Simulation summary

formula	space group	method	result
magnesium zinc selenide MgZn4Se5	P3m1, #156	r2SCAN + SOC	valence-band spin splitting 0.00 meV; spin splitting of the conduction band 0.00 meV
titanium nickel tin antimonide Ti2Ni2SnSb	I-42d, #122	r2SCAN	bulk modulus 138 GPa